{"compound": "gas-phase dissociative electron attachment e⁻ + Ru(acac)(cod) → Ru(cod) + acac⁻", "system": "acac: acetylacetonato, cod: 1,5-cyclooctadiene", "method": "r2SCAN-D4//ωB97X-D3(BJ)", "remark": "not checked against measurements", "thermochemical threshold energy at 0 K [eV]": 1.61}
{"compound": "gas-phase dissociative ionization e⁻ + BH2(iPr) → BH(iPr) + H⁺ + 2 e⁻", "method": "B2GP-PLYP-D3(BJ)//ωB97X-D3(BJ)", "remark": "not checked against measurements", "thermochemical threshold energy at 0 K [eV]": 17.94}
{"compound": "gas-phase dissociative ionization e⁻ + MgH(NHMe) → MgH⁺ + NHMe + 2 e⁻", "method": "PBE0-D3(BJ)//ωB97X-D3(BJ)", "remark": "not checked against measurements", "thermochemical threshold energy at 0 K [eV]": 10.05}
{"compound": "gas-phase dissociative ionization e⁻ + CuH(acac) → CuH + acac⁺ (rearranged) + 2 e⁻", "system": "acac: acetylacetonato", "method": "ωB97M-V//ωB97X-D3(BJ)", "remark": "not checked against measurements", "thermochemical threshold energy at 0 K [eV]": 10.80}
{"compound": "gas-phase EI fragmentation pathway Ir(SiH3)(CO)4 + e⁻ → [Ir(SiH3)(CO)3]⁺ + CO + 2e⁻", "method": "PBE0-D3(BJ)//ωB97X-D3(BJ)", "remark": "not checked against measurements", "thermochemical threshold energy at 0 K [eV]": 9.65}
{"compound": "dissociative (e,2e) reaction of gas-phase WH leading to H⁺ and atomic W", "method": "B2GP-PLYP-D3(BJ)//ωB97X-D3(BJ)", "remark": "not checked against measurements; a ground state's spin is unsure", "thermochemical threshold energy at 0 K [eV]": 16.43}
{"compound": "reaction GeCl3Br(g) + e⁻ → GeCl3⁺(g) + Br⁻(g) + e⁻", "method": "CCSD(T)//ωB97X-D3(BJ)", "remark": "not checked against measurements", "thermochemical threshold energy at 0 K [eV]": 8.40}
{"compound": "the gas-phase dissociative ionization e⁻ + RuO2I2 → RuOI2⁺ + O + 2 e⁻", "method": "r2SCAN-D4//ωB97X-D3(BJ)", "remark": "not checked against measurements", "thermochemical threshold energy at 0 K [eV]": 13.07}
{"compound": "gas-phase dissociative ionization e⁻ + InCl2(OPh) → InCl(OPh)⁺ (rearranged) + Cl + 2 e⁻", "method": "B2GP-PLYP-D3(BJ)//ωB97X-D3(BJ)", "remark": "not checked against measurements", "thermochemical threshold energy at 0 K [eV]": 11.11}
{"compound": "gas-phase ion-pair formation e⁻ + Hf(SiMe3)(OMe)3 → Hf(SiMe3)(OMe)2⁺ + OCH3⁻ + e⁻", "method": "PBE0-D3(BJ)//ωB97X-D3(BJ)", "remark": "not checked against measurements", "thermochemical threshold energy at 0 K [eV]": 9.51}
{"compound": "the gas-phase dissociative electron attachment e⁻ + IrOCl3 → IrOCl2 + Cl⁻", "method": "CCSD(T)//ωB97X-D3(BJ)", "remark": "not checked against measurements; some of this molecule's thresholds have a large triples correction", "thermochemical threshold energy at 0 K [eV]": -1.47}
{"compound": "TaF3Cl⁻ formation by electron attachment to gas-phase TaF4Cl with loss of a neutral fluorine atom", "method": "PBE0-D3(BJ)//ωB97X-D3(BJ)", "remark": "not checked against measurements", "thermochemical threshold energy at 0 K [eV]": 4.00}
{"compound": "gas-phase dissociative electron attachment e⁻ + InCl2(OEt) → InCl2 + OEt⁻", "method": "ωB97M-V//ωB97X-D3(BJ)", "remark": "not checked against measurements", "thermochemical threshold energy at 0 K [eV]": 1.32}
{"compound": "the gas-phase dissociative electron attachment e⁻ + SiCl3(OPh) → SiCl3 + OPh⁻", "method": "ωB97M-V//ωB97X-D3(BJ)", "remark": "not checked against measurements", "thermochemical threshold energy at 0 K [eV]": 2.04}
{"compound": "gas-phase EI fragmentation C2H5F + e⁻ → [CH3CHF]⁺ + H + 2e⁻", "system": "parent molecule: fluoroethane", "method": "r2SCAN-D4//ωB97X-D3(BJ)", "thermochemical threshold energy at 0 K [eV]": 11.90}
{"compound": "reaction Si(GeH3)Cl3(g) + e⁻ → SiCl3⁻(g) + GeH3(g)", "method": "CCSD(T)//ωB97X-D3(BJ)", "remark": "not checked against measurements", "thermochemical threshold energy at 0 K [eV]": 0.28}
{"compound": "the gas-phase dissociative electron attachment e⁻ + SnH3(OSiMe3) → SnH2(OSiMe3)⁻ + H", "method": "r2SCAN-D4//ωB97X-D3(BJ)", "remark": "not checked against measurements", "thermochemical threshold energy at 0 K [eV]": 0.75}
{"compound": "gas-phase dissociative ionization e⁻ + Ti(MeCp)I3 → Ti(MeCp)I2⁺ + I + 2 e⁻", "method": "r2SCAN-D4//ωB97X-D3(BJ)", "remark": "not checked against measurements", "thermochemical threshold energy at 0 K [eV]": 9.61}
{"compound": "dissociative attachment process e + Ge2H4 → H⁻ + GeH2GeH in the gas phase", "system": "parent molecule: digermene", "method": "B2GP-PLYP-D3(BJ)//ωB97X-D3(BJ)", "remark": "not checked against measurements", "thermochemical threshold energy at 0 K [eV]": 2.29}
{"compound": "gas-phase reaction e + Ga(SH) → SH⁺ + Ga + 2e", "method": "CCSD(T)//ωB97X-D3(BJ)", "remark": "not checked against measurements", "thermochemical threshold energy at 0 K [eV]": 13.88}
{"compound": "gas-phase dissociative electron attachment e⁻ + Ru(acac)2(CO) → Ru(acac)(CO)⁻ + acac", "system": "acac: acetylacetonato", "method": "r2SCAN-D4//ωB97X-D3(BJ)", "remark": "not checked against measurements; a ground state's spin is unsure", "thermochemical threshold energy at 0 K [eV]": 2.57}
{"compound": "gas-phase reaction e + TaF4Cl → TaF3Cl + F⁺ + 2e", "method": "PBE0-D3(BJ)//ωB97X-D3(BJ)", "remark": "not checked against measurements", "thermochemical threshold energy at 0 K [eV]": 23.20}
{"compound": "gas-phase dissociative ionization e⁻ + SeMeCl → SeCl⁺ + CH3 + 2 e⁻", "method": "PBE0-D3(BJ)//ωB97X-D3(BJ)", "remark": "not checked against measurements", "thermochemical threshold energy at 0 K [eV]": 11.86}
{"compound": "reaction AuCl(C2H4)(g) + e⁻ → Au(C2H4)⁻(g, weakly bound fragment complex) + Cl(g)", "method": "r2SCAN-D4//ωB97X-D3(BJ)", "remark": "not checked against measurements", "thermochemical threshold energy at 0 K [eV]": 2.91}
{"compound": "gas-phase dissociative ionization e⁻ + As(vinyl) → As⁺ + C2H3 + 2 e⁻", "method": "PBE0-D3(BJ)//ωB97X-D3(BJ)", "remark": "not checked against measurements; an atom's spin-orbit lowering may be too small", "thermochemical threshold energy at 0 K [eV]": 12.74}
{"compound": "gas-phase EI fragmentation TiH2F2 + e⁻ → [TiHF2]⁺ + H + 2e⁻", "method": "B2GP-PLYP-D3(BJ)//ωB97X-D3(BJ)", "remark": "not checked against measurements", "thermochemical threshold energy at 0 K [eV]": 11.31}
{"compound": "gas-phase dissociative ionization e⁻ + Si(NEt2)(OMe)2 → Si(OMe)2 + NEt2⁺ (rearranged) + 2 e⁻", "method": "r2SCAN-D4//ωB97X-D3(BJ)", "remark": "not checked against measurements", "thermochemical threshold energy at 0 K [eV]": 7.21}
{"compound": "gas-phase ion-pair formation e⁻ + ZnH(OMe) → ZnH⁻ + OCH3⁺ (rearranged) + e⁻", "method": "PBE0-D3(BJ)//ωB97X-D3(BJ)", "remark": "not checked against measurements", "thermochemical threshold energy at 0 K [eV]": 10.07}
{"compound": "gas-phase dissociative electron attachment e⁻ + TiEtCl → TiCl + C2H5⁻", "method": "PBE0-D3(BJ)//ωB97X-D3(BJ)", "remark": "not checked against measurements", "thermochemical threshold energy at 0 K [eV]": 2.85}
{"compound": "the gas-phase dissociative ionization e⁻ + SiMe3(NHtBu) → SiMe3 + NHtBu⁺ (rearranged) + 2 e⁻", "method": "r2SCAN-D4//ωB97X-D3(BJ)", "remark": "not checked against measurements", "thermochemical threshold energy at 0 K [eV]": 9.05}
{"compound": "the gas-phase dissociative ionization e⁻ + Zr(NMe2)2(OH) → Zr(NMe2)(OH) + NMe2⁺ + 2 e⁻", "method": "r2SCAN-D4//ωB97X-D3(BJ)", "remark": "not checked against measurements; a ground state's spin is unsure; the ion is taken intact, though it has a lower isomer", "thermochemical threshold energy at 0 K [eV]": 12.45}
{"compound": "the gas-phase dissociative electron attachment e⁻ + TeO2(OH)2 → TeO(OH)2 + O⁻", "method": "ωB97M-V//ωB97X-D3(BJ)", "remark": "not checked against measurements", "thermochemical threshold energy at 0 K [eV]": 0.55}